{"formula": "rhodium aluminide", "sg": "Pm-3m", "case": "Fe impurity, rich limits set by the pure elements or spontaneous vacancies, ignoring other compounds", "xc": "RPBE on r²SCAN geometries", "remark": "the same calculation in r2SCAN missed its lab check; this route is in doubt", "equilibrium activation energy for diffusion by the Rh vacancy mechanism, relative to its most stable site (Rh-rich limit) [eV]": 6.34, "activation energy for Rh-vacancy-mediated diffusion at equilibrium under Al-rich conditions, referenced to the most stable site [eV]": 3.50}